P<sub>4</sub>O<sub>8</sub> [C2/c]; the Bethe-Salpeter equation (on r2SCAN's bands); binding energy of the lowest singlet exciton by the Bethe-Salpeter equation: 1.743 eV; height of the lowest singlet exciton above the lowest triplet: 1283.1 meV; best-polarised oscillator strength of the first bright exciton: 1.85 per nm³; total oscillator strength of the first bright exciton: 0.62 per nm³; separation of the lowest singlet from the first that isn't dark: 0.000 meV; height of the first bright exciton above the lowest singlet: 0.000 meV
MgBeSe<sub>2</sub> [I-42d]; PBEsol, with the gap widened to HSE06's; electronic permittivity with the gap widened to HSE06's: 4.9; static permittivity with the gap widened to HSE06's: 7.6
Sc<sub>5</sub>TeSe<sub>5</sub> [C2/m]; the Boltzmann equation for a metal (r2SCAN, scaled by Ziman's formula, with PBEsol's spin-orbit correction); phonon-limited resistivity at 77 K by Ziman's formula in r2SCAN, with any correction for spin-orbit coupling: 7.32 μΩ cm
HoGaO3 [Pnma]; r2SCAN+rVV10 (remark: 4f moments left out); net moment: 0.00 μB per atom
PdSnAs [P2<sub>1</sub>/c]; r2SCAN+rVV10; net moment: 0.00 μB per atom
Hg<sub>3</sub>BeTe<sub>4</sub> [P-43m]; G₀W₀@r2SCAN (with r2SCAN's spin-orbit coupling added); theoretical least direct gap by G0W0 with spin-orbit coupling: 0.59 eV; theoretical excess of the least direct gap over the band gap by G0W0 with spin-orbit coupling: 0.00 eV
HfCuGe<sub>2</sub> [P4/nmm]; DFT-r2SCAN; shear modulus: 78 GPa; Young's modulus: 195 GPa
SrMgV(PO4)2 [P-1]; r2SCAN+U; free path beyond which half of the heat is carried at 300 K by the Boltzmann equation in r2SCAN+U: 24.6 nm; share of the heat-carrying phonons' scattering that is by four-phonon collisions at 300 K by the Boltzmann equation in r2SCAN+U: 11.0 %